According to DFT-PBEsol, the band of the bend of CH bonded to two C and Ru (mixed with the skeletal bend at CH bonded to two C and Ru; the 6th highest in wavenumber of 6 such; 5 modes per cell) at the reacting site after the step O-H* + RuCpEt(CO)2 → O-Ru(C5H5)(CO)2* + C2H6 on α-cristobalite SiO2(101) with 4.9 single silanols per nm² (1.6 nm² cell) (remark: not checked against measurements; the product may have lower forms) has a per-cell infrared absorption intensity for light polarized normal to the surface of 12 km/mol.